[r2SCAN with a full core hole] amorphous InGaZnO₄, O atom (of those within 4 Å) whose 1s level changes most at an O vacancy (charge +2) (remark: such values missed their lab check; a learned potential made the glass; some sites include a lasting rearrangement of the glass): shift of the O K-edge absorption centroid relative to the same atom without the defect, mean over the 3 sites bonded to 3 In = 0.04 eV, shift of the intensity-weighted mean energy of the oxygen K-edge absorption from the same atom's defect-free value, averaged across the 7 sites where the absorber is bound to 1 In and 2 Ga = -0.13 eV, mean change in the first moment of the O K-edge absorption spectrum of each atom on introducing the defect, over the 8 O atoms bonded to 1 In, 1 Ga and 1 Zn = 0.03 eV
[LAK with a full core hole on r2SCAN geometries] Ga-Zn-O in the amorphous phase (Ga:Zn at. ratio 1:1), hydroxyl's O at interstitial H (charge +1) (remark: such values missed their lab check; a learned potential made the glass; some sites include a lasting rearrangement of the glass): shift of the intensity-weighted mean energy of the oxygen K-edge absorption from the same atom's defect-free value, averaged across the 9 sites where the absorber is bound to 1 Ga and 2 Zn = 0.88 eV, shift of the O K-edge absorption centroid relative to the same atom without the defect, mean over the 5 sites bonded to 3 Zn = 0.89 eV